Calculated properties

Q: What does r2SCAN+rVV10 give for the reaction GeH4 → GeH3* + H* (dissociative adsorption) on adsorbate-free Ru(0001) (lateral cell area of 1.01 nm²) (remark: not checked against measurements; other bonds change too)?
A: The ΔE_rxn from the separated reactants to the product is -4.09 eV.

Q: What does optB88-vdW//rev-vdW-DF2 give for the reaction Al(acac)(CH3)2* → Al(acac)(CH3)* + CH3* on Mo(321) (acac: acetylacetonate) (remark: this method puts whole depositions too far uphill)?
A: The energy change of the surface reaction, each species adsorbed on its own is -0.47 eV.